| Compound | Method | Remark | Result |
|---|---|---|---|
| amorphous Sb28Ge10Se52S10 | r2SCAN+rVV10 | a learned potential made the glass; this method failed its lab check; its conductivities tend to be low | Allen-Feldman thermal conductivity (600 K) 0.156 W/(m K) |
| a-Ge0.46Se0.38In0.16 | r2SCAN+rVV10 | a learned potential made the glass; this method failed its lab check; its conductivities tend to be low | Allen-Feldman thermal conductivity (600 K) 0.239 W/(m K) |
| a-In0.57Ge0.22Sn0.13Si0.08O1.72 | r2SCAN+rVV10 | a learned potential made the glass; this method failed its lab check; its conductivities tend to be low | Allen-Feldman thermal conductivity (100 K) 0.394 W/(m K); Allen-Feldman thermal conductivity (150 K) 0.512 W/(m K); Allen-Feldman thermal conductivity (200 K) 0.590 W/(m K); Allen-Feldman thermal conductivity (250 K) 0.643 W/(m K); Allen-Feldman thermal conductivity (400 K) 0.725 W/(m K); Allen-Feldman thermal conductivity (500 K) 0.750 W/(m K) |
| amorphous silicon barium lanthanum oxynitride (Si0.7Ba0.2La0.1O1.361N0.259) | r2SCAN+rVV10 | a learned potential made the glass; this method failed its lab check; its conductivities tend to be low | Allen-Feldman thermal conductivity (600 K) 0.798 W/(m K) |
| a-Se0.76S0.14As0.1 | r2SCAN+rVV10 | a learned potential made the glass; this method failed its lab check; its conductivities tend to be low | Allen-Feldman thermal conductivity (100 K) 0.120 W/(m K); Allen-Feldman thermal conductivity (150 K) 0.125 W/(m K); Allen-Feldman thermal conductivity (200 K) 0.127 W/(m K); Allen-Feldman thermal conductivity (250 K) 0.128 W/(m K); Allen-Feldman thermal conductivity (400 K) 0.129 W/(m K); Allen-Feldman thermal conductivity (500 K) 0.129 W/(m K) |
| a-As0.5Se0.32In0.1Ge0.08 | r2SCAN+rVV10 | a learned potential made the glass; this method failed its lab check; its conductivities tend to be low | Allen-Feldman thermal conductivity (100 K) 0.158 W/(m K); Allen-Feldman thermal conductivity (150 K) 0.168 W/(m K); Allen-Feldman thermal conductivity (200 K) 0.173 W/(m K); Allen-Feldman thermal conductivity (250 K) 0.175 W/(m K); Allen-Feldman thermal conductivity (400 K) 0.178 W/(m K); Allen-Feldman thermal conductivity (500 K) 0.178 W/(m K) |
| amorphous silicon zirconium oxynitride (Si0.89Zr0.11ON0.667) | r2SCAN+rVV10 | a learned potential made the glass; this method failed its lab check; its conductivities tend to be low | Allen-Feldman thermal conductivity (100 K) 0.423 W/(m K); Allen-Feldman thermal conductivity (150 K) 0.628 W/(m K); Allen-Feldman thermal conductivity (200 K) 0.779 W/(m K); Allen-Feldman thermal conductivity (250 K) 0.892 W/(m K); Allen-Feldman thermal conductivity (400 K) 1.10 W/(m K); Allen-Feldman thermal conductivity (500 K) 1.17 W/(m K) |
| amorphous Ge23Sb23Ga13Se41 | r2SCAN+rVV10 | a learned potential made the glass; this method failed its lab check; its conductivities tend to be low | Allen-Feldman thermal conductivity (600 K) 0.181 W/(m K) |
| amorphous aluminum hafnium silicon oxynitride (Al0.7Hf0.22Si0.08O0.931N0.479) | r2SCAN+rVV10 | a learned potential made the glass; this method failed its lab check; its conductivities tend to be low | Allen-Feldman thermal conductivity (100 K) 0.386 W/(m K); Allen-Feldman thermal conductivity (150 K) 0.613 W/(m K); Allen-Feldman thermal conductivity (200 K) 0.794 W/(m K); Allen-Feldman thermal conductivity (250 K) 0.932 W/(m K); Allen-Feldman thermal conductivity (400 K) 1.17 W/(m K); Allen-Feldman thermal conductivity (500 K) 1.25 W/(m K) |
| a-Pb0.48Te0.52O1.52 | r2SCAN+rVV10 | a learned potential made the glass; this method failed its lab check; its conductivities tend to be low | Allen-Feldman thermal conductivity (100 K) 0.224 W/(m K); Allen-Feldman thermal conductivity (150 K) 0.274 W/(m K); Allen-Feldman thermal conductivity (200 K) 0.308 W/(m K); Allen-Feldman thermal conductivity (250 K) 0.332 W/(m K); Allen-Feldman thermal conductivity (400 K) 0.370 W/(m K); Allen-Feldman thermal conductivity (500 K) 0.382 W/(m K) |
| a-Al0.53Ba0.47O1.27 | r2SCAN+rVV10 | a learned potential made the glass; this method failed its lab check; its conductivities tend to be low | Allen-Feldman thermal conductivity (100 K) 0.331 W/(m K); Allen-Feldman thermal conductivity (150 K) 0.438 W/(m K); Allen-Feldman thermal conductivity (200 K) 0.511 W/(m K); Allen-Feldman thermal conductivity (250 K) 0.561 W/(m K); Allen-Feldman thermal conductivity (400 K) 0.641 W/(m K); Allen-Feldman thermal conductivity (500 K) 0.666 W/(m K) |
| amorphous Si86Ca14 oxynitride with 59% N | r2SCAN+rVV10 | a learned potential made the glass; this method failed its lab check; its conductivities tend to be low | Allen-Feldman thermal conductivity (600 K) 1.34 W/(m K) |